Ta₂WV₂C₅ [R3m], W(Ta)⁰ defect (site 1 of 2), 40-atom host supercell by DFT (r2SCAN) (remark: doubtful: the cells may differ in a second way, such as a distortion that only some of them made, so their differences needn't come from the stated change) => D(E) averaged from about 0.4 eV below to about 0.4 eV above EF 0.441 states/eV per atom